Simulation summary

glassy InGaZnO4, Ga atom (bonded to 4 O; 2.98 Å from the defect) at interstitial H (charge -1; as H on metal; nearest metals Zn at 1.7 Å, Ga at 1.8 Å, Zn at 2.7 Å, Ga at 2.9 Å and Zn at 3.0 Å) by HSE06 on r2SCAN geometries (remark: such values missed their lab check; a learned potential made the glass; usually not the lowest form at this charge) => ⁷¹Ga quadrupolar coupling constant C_Q 12.3 MHz